Computed values

crystal & space group & system & theory & remark & result \\
\hline
α-Al2O3 & - & C_{O}-Y_{Al} pair, charge +1, spin 1/2, about C1 symmetry, nucleus: O with 1 C at 1.54 Å and 3 Al at 1.88 to 2.07 Å, 1.54 Å from the atom with the most spin & DD-PBE0 on HSE06 geometries & a lower, rearranged state exists & isotropic ¹⁷O hyperfine coupling a -4.38 MHz; axial ¹⁷O hyperfine coupling b (A∥ = a + 2b) -7.44 MHz; quadrupole coupling eQVzz/h of ¹⁷O -8.52 MHz; net spin on the atom (in its Voronoi cell) 0.034 electrons \\
HfO2 & Pca2_1 & La_{Hf}-Y_{Hf} pair, charge -1, spin 1/2, about C1 symmetry, nucleus: O with 1 Hf at 2.06 Å, 1 O at 2.12 Å, 1 Y at 2.23 Å and 1 La at 2.29 Å, with the most spin & r²SCAN on HSE06 geometries & this charge is never the stable one; the electron may be partly the host's own; in a test radical the isotropic part was over 25% off the all-electron value & isotropic ¹⁷O hyperfine coupling a -81.0 MHz; axial ¹⁷O hyperfine coupling b (A∥ = a + 2b) -84.7 MHz \\